Calculated properties

4H-SiC (space group P63mc), Si on C's site next to interstitial N, 4H polytype, charge +1, C1 symmetry, atom: the defect's Si, with 1 N, 2 C and 3 Si as neighbours
functional: r2SCAN
largest eigenvalue of the on-site force-constant matrix (all other atoms held fixed): 37.9 eV/Å²
self-force constant along the middle principal axis with the rest of the lattice frozen: 29.7 eV/Å²
on-site IFC (softest axis, other atoms fixed): 12.8 eV/Å²

aniline adsorbed on β-Si3N4(10-10) with 4.5 NH2 and 4.5 NH per nm², coverage 0.76 per nm², intact
functional: r²SCAN+rVV10
Bader charge on the adsorbate (net, positive for electron loss): 0.01 e
adsorption-induced vacuum level shift: -0.05 eV

ZnO, Ag–In defect pair (Ag_{Zn}–In_{Zn}), charge +1, spin 1/2, about C1 symmetry, nucleus: O with 3 Zn at 1.97 to 1.98 Å and 1 Ag at 2.19 Å, 2.19 Å from the atom with the most spin
functional: HSE06
p-projected spin magnetization within the atom's PAW sphere: 0.160 electrons

Cl-terminated Si(100)-(2×1), one Cl per dimer atom, etch step (*Si)2(*SiCl)SnCl + Cl(g) → Sn-Cl-Si, with the radical bridging the two atoms whose bond has parted (Cl• breaking the Sn-Si back bond, from the Sn side; Sn in place of the reacting Si atom), A = 1.18 nm² per surface cell
functional: rev-vdW-DF2//r²SCAN+rVV10
remark: not checked against measurements; without the halogen atom's spin-orbit coupling
reactant adsorption energy before reaction (negative means binding): -0.48 eV

amorphous GeS2, reaction Ge-S + NH3 → Ge-NH2 + H-S of one molecule with one Ge-S bond, at one 2.42 Å bond picked for a low product, with the attacked Ge bonded to 2 S, and the leaving S to 2 Ge at an angle of 89° to the bond
functional: r²SCAN+rVV10
remark: a learned potential made the glass; other bonds change too; includes a lasting rearrangement of the glass; the search may have missed a lower form
ZPE(products) − ZPE(free reactant molecule) − ZPE(empty glass): 0.03 eV

amorphous InGaZnO_x (In/Ga/Zn molar ratio 1/3/6), Zn atom (bonded to 3 O; to 4 O without the defect; 1.55 Å from the defect) at an O vacancy with one H 3.6 Å away (charge -1; as H on metal; the missing O was bonded to 4 Zn; the metals nearest to the vacant site are Zn at 1.6 Å, In at 1.6 Å, Zn at 1.9 Å, Zn at 3.3 Å and Zn at 3.5 Å)
functional: LAK on r²SCAN geometries
remark: such values missed their lab check; a learned potential made the glass; metals trap two of the electrons, and in HSE06 such forms are almost never as stable as charge +1
nuclear quadrupole coupling constant C_Q of ⁶⁷Zn: -25.6 MHz

a single P adatom on bare TaC(100)
functional: rev-vdW-DF2
remark: the same calculation in r2SCAN+rVV10 missed its lab check on barriers
E_a for hopping along the fast-diffusion direction: 0.906 eV

surface reaction Si2H6* + F* → SiH3SiH2* + HF* on an Si/Ti-terminated C54-TiSi2(131) slab in the a < b < c axis setting
functional: optB88-vdW//rev-vdW-DF2
remark: the same calculation in rev-vdW-DF2 missed its lab check
transition-state energy relative to the separately adsorbed reactants: 2.20 eV

near-interface Ge dangling bond with three Ge back-bonds at GeO2/Ge(001), 1.5 Å into the Ge from interface 2, total charge 0, reaction: Ge• + NH3 → Ge-NH2 + H
functional: HSE06
remark: one path at one site in one model; the bonds that change differ from those named; the released atom ends up bonded, not free; not checked against measurements
forward reaction barrier: 1.37 eV

amorphous ternary oxide containing indium and zinc in a mole ratio of 1 to 2, In atom (bonded to 6 O; 3.66 Å from the defect) at an O vacancy (charge 0; the missing O was bonded to 4 Zn; nearest metals Zn at 1.6 Å, Zn at 1.7 Å, Zn at 1.8 Å, Zn at 2.4 Å and Zn at 3.4 Å)
functional: HSE06 on r²SCAN geometries
remark: such values missed their lab check, which had only other elements; a learned potential made the glass; the sign means little, as η is near 1
¹¹⁵In NMR quadrupolar coupling parameter C_Q: -237 MHz

ZnSe (F-43m) with N on 6.25% of the Se sites (1.4×10²¹ cm⁻³), periodic array of neutral dopants, at the undoped r2SCAN lattice, no spin-orbit coupling
functional: HSE06 on r²SCAN geometries
remark: not checked against measurements
rigid-band E_V − E_F of the undoped host at the same hole density: 0.231 eV
N(E_F) of the undoped host with rigid bands at the same hole concentration: 9.2e+21 per eV per cm³

third transition state in the aqueous cleavage of the Sn-N bond of SnF3-NHSn(OH)3 (a cluster model of the oxidised surface of a nitride of Sn) by H2O2 (keeping its O-O bond), 3 further explicit waters, etchant at 1 mol/L, a path on which the metal first binds the new group; at this point: Sn-N breaks
functional: ωB97M-V/SMD//B3LYP-D4
Sn-N Wiberg bond order (bond to the leaving group): 0.07
partial charge on the central Sn from IAO population analysis: 2.06 e
IAO partial charge of the leaving nitrogen atom: -0.98 e

SiO2(101) (α-cristobalite, 4.9 single silanols/nm²), band of the O-H stretch of hydrogen-bonded OH bonded to Si (mixed with the O-H stretch of weakly hydrogen-bonded OH bonded to Hf and Si; the higher in wavenumber of 2 such; one mode per cell) at the reacting site after the step O-HfCl3* + glycol → O-HfCl2(OCH2CH2OH)* + HCl (earlier: HfCl4 binds at O-H and loses Cl as HCl), A_cell = 1.6 nm²
functional: r²SCAN+rVV10
remark: such values missed their lab check in r2SCAN+rVV10; the product may have lower forms
harmonic vibrational wavenumber ν̃: 3657 cm^-1
harmonic frequency ω of the deuterated analog (D for H): 2665 cm^-1

h-BN, Al–N defect pair (Al_{B}–N_{B}), at the measured lattice, charge 0, atom: N with 3 N at 1.42 to 1.50 Å, part of the defect
functional: HSE06 ΔSCF on r²SCAN geometries
remark: such values missed their lab check
ΔE_B(N 1s) relative to the perfect crystal: 3.37 eV

gas-phase ligand-exchange reaction WOF4 + SiH2Cl2 → WH(O)F3 + SiHCl2F
functional: PW6B95-D3(BJ)//ωB97X-D3(BJ) (ωB97X-V for some structures)
remark: not checked against measurements
enthalpy of the singlet transition state relative to the separated reactants at 298 K: 66.6 kJ/mol

clean (110) surface of molybdenum, surface Mo atom (bonded to 10 Mo, and to Cl of the adsorbate; level with the adsorbate-free surface's top heavy atom; one of 10 alike) beside reacted WCl6 (split into Cl2W (on Mo) and 4 × Cl (on Mo)), at a coverage of 0.89/nm²
functional: r²SCAN+rVV10
remark: other products may be lower
shortest Mo-Mo bond distance: 2.62 Å
d_max(Mo–Mo): 3.18 Å
r(Mo_surf–Cl_ads): 2.45 Å

pristine GaN(10-10), ordered monolayer of the phosphonic acid C6H6F9O3P (R-PO(OH)2 → RPO3H* + H*, R = 1H,1H,2H,2H-perfluorohexyl, H* on a surface anion), 2.43 molecules/nm², 2 per cell
functional: optB88-vdW on rev-vdW-DF2 geometries
remark: this kind of calculation missed its lab check; such changes were mostly too negative; protons moved, so the layer isn't quite the equation's product
change in work function after coating, taken as the vacuum-level step with band bending neglected: 1.16 eV

gas-phase dissociative ionization e⁻ + MgH(NEt2) → MgH⁺ + NEt2 + 2 e⁻
functional: r²SCAN-D4//ωB97X-D3(BJ)
remark: not checked against measurements
minimum energy thermochemically required for the reaction at 0 K: 9.88 eV

InN:Sn (P6₃mc) with [Sn] = 8.9×10²⁰ cm⁻³ (2.78% of In sites), periodic charge-neutral doping, pristine r2SCAN lattice constants, SOC not included
functional: r2SCAN
remark: the same calculation in HSE06 missed its lab check
electron optical mass parallel to c for the rigid-band host at equal carrier concentration: 0.402 mₑ
m*_opt ⊥ c (undoped host, rigid bands, same n): 0.440 mₑ

the gas-phase dissociative ionization e⁻ + TeH(NMe2) → TeH + NMe2⁺ (rearranged) + 2 e⁻
functional: r²SCAN-D4//ωB97X-D3(BJ)
remark: not checked against measurements
minimum energy thermochemically required for the reaction at 0 K: 7.43 eV

amorphous In-Ga oxide (In:Ga = 1:1), 36 In atoms, defect-free, quenched sample 8
functional: HSE06 on r²SCAN geometries
remark: such values missed their lab check, which had only other elements; a learned potential made the glass
overall mean magnitude of the ¹¹⁵In NMR quadrupolar coupling C_Q: 240 MHz
average absolute ¹¹⁵In NQCC (C_Q) across the 17 sites bonded to 5 O atoms: 251 MHz
average absolute ¹¹⁵In NQCC (C_Q) across the 18 sites bonded to 6 O atoms: 233 MHz

cubic diamond (C), Be at a substitutional site, charge -1, spin 1/2, about C3v symmetry, nucleus: C with 3 C at 1.50 to 1.53 Å and 1 Be at 1.63 Å, 2.72 Å from the atom with the most spin, mean of 3 alike
functional: HSE06
smallest-magnitude principal component of the carbon-13 HFC tensor: 5.82 MHz
principal ¹³C hyperfine coupling constant of intermediate magnitude: 6.01 MHz
¹³C hyperfine tensor eigenvalue with the largest absolute value: 22.9 MHz
core contribution to A_iso(¹³C): -5.61 MHz

NiCl on Al-terminated NiAl(100)
functional: optB88-vdW//rev-vdW-DF2
remark: the same calculation in rev-vdW-DF2 missed its lab check
formation energy relative to Ni(s), HCl(g) and H2(g): -2.34 eV

amorphous ternary oxide containing gallium and zinc in a mole ratio of 1 to 2, Ga atom (bonded to 4 O; 3.68 Å from the defect) at an O vacancy (charge +2; the missing O was bonded to 1 Ga and 3 Zn; nearest metals Zn at 2.3 Å, Zn at 2.8 Å, Zn at 3.3 Å, Zn at 3.3 Å and Zn at 3.6 Å)
functional: r2SCAN
remark: such values missed their lab check; a learned potential made the glass; includes a lasting rearrangement of the glass
⁷¹Ga quadrupolar coupling constant C_Q: -20.9 MHz
quadrupolar asymmetry parameter η_Q: 0.51